| Formula | Symmetry | Functional | Mean imaginary dielectric constant ε₂ due to interband transitions at wavelengths of 800 to 2500 nm |
|---|---|---|---|
| Ag8Zn | I4/mmm | r2SCAN | 12 |
| intermetallic Ag15InSn4 | P4/mmm, No. 123 | r2SCAN | 29 |
| lutetium niobium boride (LuNbB4) | P6/mmm, No. 191 | r2SCAN | 27 |
| intermetallic Sc4ZrRu5 | P4/mmm, No. 123 | r2SCAN | 11 |
| cerium iridium germanide (CeIr2Ge2) | P4/nmm, No. 129 | r2SCAN | 34 |
| LaScZrIr2 | I-4m2 | r2SCAN | 33 |
| BaPdCu5P2 | P4/mmm | r2SCAN | 17 |
| scandium zirconium platinum oxide (Sc2ZrPtO) | P4/mmm, No. 123 | r2SCAN | 24 |
| cobalt aluminum silicide (Co2AlSi) | P4/mmm, No. 123 | r2SCAN | 7.0 |
| intermetallic Ba2Pd3Sn | R-3m, No. 166 | r2SCAN | 27 |
| SrMg2RhZn | P4/mmm | r2SCAN | 7.7 |
| Ti4W2Si3C3 | C2/c, No. 15 | r2SCAN | 35 |
| Ba2Sc2Sb2S | I4/mmm, No. 139 | r²SCAN+rVV10 | 9.8 |
| intermetallic TaNb14Zn | P4/mmm, No. 123 | r2SCAN | 57 |
| Y8CP3Te4 | R-3m, No. 166 | r²SCAN+rVV10 | 2.9 |
| calcium zinc phosphide (Ca2ZnP) | Amm2, No. 38 | r2SCAN | 3.0 |